First-principles data

Task: estimate the r2SCAN+rVV10 result for BiSb5 (space group Cc).
Answer: plasma frequency ω_p 1.46 eV, rms Fermi velocity ⟨v_F²⟩^(1/2) 6.55 ×10⁵ m/s, electrical resistivity times electron MFP 158 ×10⁻¹⁶ Ω m², minimum unscreened plasma frequency 1.40 eV, ω_p,max 1.54 eV and ρλ product along the best axis 137 ×10⁻¹⁶ Ω m²

Q: What does r2SCAN+rVV10 give for CeRb2S4Th (space group P2/m)?
A: The mean Bader atomic volume of rubidium is 27.7 Å3, the mean Bader atomic volume of cerium is 21.5 Å3, the mean Bader atomic volume of thorium is 22.3 Å3 and the mean Bader atomic volume of sulfur is 33.1 Å3.

Task: estimate the r²SCAN result for AlNa3O12S3 (space group R-3).
Answer: S NQCC (absolute value) 5.31 MHz and highest S NQR frequency 3.05 MHz

Task: estimate the r2SCAN+rVV10 result for Al2Br6I2Pb (space group C2/m).
Answer: electron density-of-states effective mass 1.0 mₑ, effective conduction band density of states (300 K) 2.5e+19 cm^-3, CB1–CB2 separation 0.45 eV, m_h 4.4 mₑ, density of states effective mass of holes 11 mₑ and VB effective density of states at 300 K 9.3e+20 cm^-3

Q: What does r2SCAN+U give for Ag3Ni2O6Pt (space group C2/m)?
A: The plasma frequency ω_p is 1.84 eV, the rms Fermi velocity ⟨v_F²⟩^(1/2) is 1.88 ×10⁵ m/s, the electrical resistivity times electron MFP is 30.2 ×10⁻¹⁶ Ω m², the minimum unscreened plasma frequency is 1.61 eV, the ω_p,max is 2.07 eV and the ρλ product along the best axis is 24.2 ×10⁻¹⁶ Ω m².

Task: estimate the r²SCAN result for AuZr (space group P4/mmm).
Answer: shortest Zr–Au distance 2.99 angstrom

Q: What does r²SCAN give for HfIn4Zr5 (space group P4/mmm)?
A: The shear modulus μ is 52.2 GPa, the modulus of elasticity in tension is 133 GPa, the transverse contraction ratio is 0.28, the volumetric mass density is 8.16 g/cc, the bulk modulus under hydrostatic loading is 100 GPa and the universal anisotropy index (5G_V/G_R + K_V/K_R − 6) is 1.2.

Q: What does r²SCAN give for InNiRhY (space group F-43m)?
A: The average Y Bader charge is 1.62 e, the average Ni Bader charge is -0.58 e, the average Rh Bader charge is -1.19 e and the average In Bader charge is 0.15 e.

Task: estimate the r²SCAN result for Al3C3Nb4Sc2 (space group C2/c).
Answer: ρλ product along the least favorable axis 30.0 ×10⁻¹⁶ Ω m²

Q: What does r2SCAN shifted to the HSE06 gap give for Al4O8RaSr (space group Imm2)?
A: The photon energy at which the direct absorption coefficient reaches 1 μm⁻¹ is 6.63 eV, the computed absorption onset relative to the band gap is 0.65 eV, the photon energy at which the direct absorption coefficient reaches 10 μm⁻¹ is 7.22 eV, the optical absorption coefficient for vertical transitions at a wavelength of 589 nm is 0.00 per μm and the ideal solar cell efficiency for a 0.5 μm thick absorber with direct absorption only is 0.0 %.

Q: What does r²SCAN give for CaCoLa2Mg (space group P4/mmm)?
A: The Ca-site V_zz is -0.79 ×10²¹ V/m², the (V_xx − V_yy)/V_zz at the Ca site is 0.00, the Ca NQCC (absolute value) is 0.781 MHz, the highest Ca NQR frequency is 0.167 MHz, the La-site V_zz is -6.09 ×10²¹ V/m² and the (V_xx − V_yy)/V_zz at the La site is 0.71.

Task: estimate the r²SCAN result for La2Ag (space group P4/mmm).
Answer: plasma frequency ω_p 3.34 eV, rms Fermi velocity ⟨v_F²⟩^(1/2) 3.30 ×10⁵ m/s, electrical resistivity times electron MFP 15.9 ×10⁻¹⁶ Ω m², minimum unscreened plasma frequency 2.51 eV, ω_p,max 3.68 eV and ρλ product along the best axis 12.6 ×10⁻¹⁶ Ω m²

Q: What does r2SCAN+rVV10 give for Cu2Sb2Se5 (space group C2/m) (remark: metallic, and in good metals electrons carry most of the heat)?
A: The bulk/shear modulus ratio is 2.96, the v_l is 2.92 km/s, the transverse sound velocity is 1.41 km/s, the Debye-averaged speed of sound is 1.58 km/s, the characteristic Debye temperature Θ is 162 K and the theoretical minimum κ_L is 0.38 W/(m·K).

Q: What does r2SCAN+rVV10 shifted to the HSE06 gap give for C16H22CdN4O8 (space group P-1)?
A: The refractive index n (λ → ∞) is 1.77, the optical permittivity ε_opt is 3.13, the n(589 nm) is 1.84, the long-wavelength refractive-index anisotropy is 0.421, the refractive-index anisotropy at 589 nm is 0.556 and the photon energy at which the direct absorption coefficient reaches 1 μm⁻¹ is 3.33 eV.

Task: estimate the r²SCAN result for In3NiPt2Y3 (space group P-62m).
Answer: wavelength of the dip in reflectivity 660 nm and reflectivity at the dip wavelength 47 %

Task: estimate the r2SCAN+U result for Br5CeKLi (space group C2/c).
Answer: net magnetization 0.00 μ_B/atom

Task: estimate the r²SCAN result for Ge2O7Rb6 (space group P21/c).
Answer: electron density-of-states effective mass 0.41 mₑ, effective conduction band density of states (300 K) 6.6e+18 cm^-3, CB1–CB2 separation 1.65 eV, m_h 5.6 mₑ, density of states effective mass of holes 4.9 mₑ and VB effective density of states at 300 K 2.7e+20 cm^-3

Q: What does r2SCAN shifted to the HSE06 gap give for AmCm3(PO4)4 (space group Cm)?
A: The photon energy at which the direct absorption coefficient reaches 1 μm⁻¹ is 5.06 eV, the computed absorption onset relative to the band gap is 1.50 eV, the photon energy at which the direct absorption coefficient reaches 10 μm⁻¹ is 7.72 eV, the optical absorption coefficient for vertical transitions at a wavelength of 589 nm is 0.00 per μm and the ideal solar cell efficiency for a 0.5 μm thick absorber with direct absorption only is 0.1 %.

Task: estimate the r²SCAN result for LiPuRhRu (space group F-43m).
Answer: ΔH_f -0.28 eV per atom

Q: What does r2SCAN+U give for IrMnO6Pb (space group P-31c)?
A: The mean Bader atomic volume of lead is 20.4 Å3, the mean Bader atomic volume of manganese is 6.7 Å3, the mean Bader atomic volume of iridium is 10.9 Å3 and the mean Bader atomic volume of oxygen is 13.2 Å3.

Q: What does r²SCAN give for AlMnRuV (space group P4mm)?
A: The shortest V–Mn distance is 2.56 angstrom and the shortest Ru–Al distance is 2.57 angstrom.

Q: What does r2SCAN+rVV10 give for Na2PbHgCl6 (space group R3)?
A: The energy above hull (E_hull) is 44 meV per atom, the cohesive energy is 2.91 eV per atom, the volumetric mass density is 4.21 g/cc and the formation energy with SOC is -1.472 eV per atom.

Q: What does r²SCAN give for anatase-type O2Sn (space group I41/amd)?
A: The Sn-site V_zz is -2.06 ×10²¹ V/m², the (V_xx − V_yy)/V_zz at the Sn site is 0.00, the O-site V_zz is -9.65 ×10²¹ V/m², the (V_xx − V_yy)/V_zz at the O site is 0.37, the O NQCC (absolute value) is 5.97 MHz and the highest O NQR frequency is 1.75 MHz.

Q: What does r2SCAN+rVV10 give for C18H9BO3 (space group C2/c)?
A: The mean Bader atomic volume of carbon is 10.2 Å3, the mean Bader atomic volume of hydrogen is 6.8 Å3, the mean Bader atomic volume of boron is 2.2 Å3 and the mean Bader atomic volume of oxygen is 14.5 Å3.

Q: What does r²SCAN give for InNb2Rh2Sb (space group I-42d)?
A: The shortest Rh–Sb distance is 2.64 angstrom, the shortest Nb–Rh distance is 2.66 angstrom and the shortest Rh–In distance is 2.70 angstrom.

Q: What does HSE give for EuNaO4Si (space group Pnma)?
A: The computed band-gap energy is 3.42 eV.

Q: What does r²SCAN give for BaCu2In (space group R-3m)?
A: The cell volume per atom is 25.1 A^3/atom.

Task: estimate the r²SCAN result for Al3Pt12Ta (space group P4/mmm).
Answer: shortest Pt–Al distance 2.68 angstrom, first-neighbor distance r(Pt–Pt) 2.75 angstrom and shortest Ta–Pt distance 2.77 angstrom

Task: estimate the r2SCAN+U result for Mn2HfSnO6 (space group R3).
Answer: modulus of the Mn atomic spin moment with SO coupling 4.17 Bohr magnetons

Q: What does r²SCAN give for GeLaNi4 (space group Cmmm)?
A: The elastic stiffness C11 is 211 GPa, the elastic stiffness C12 is 94.9 GPa, the elastic stiffness C13 is 108 GPa, the elastic stiffness C22 is 206 GPa, the elastic stiffness C23 is 113 GPa and the elastic stiffness C33 is 251 GPa.

Task: estimate the r2SCAN+rVV10 shifted to the HSE06 gap result for Br5Cs2Tl3 (space group C2/m).
Answer: photon energy at which the direct absorption coefficient reaches 1 μm⁻¹ 3.68 eV, computed absorption onset relative to the band gap 0.15 eV, photon energy at which the direct absorption coefficient reaches 10 μm⁻¹ 4.29 eV, optical absorption coefficient for vertical transitions at a wavelength of 589 nm 0.00 per μm and ideal solar cell efficiency for a 0.5 μm thick absorber with direct absorption only 0.6 %

Task: estimate the r²SCAN result for In2MgS4 (space group P4122).
Answer: r2SCAN gap without SOC 1.59 eV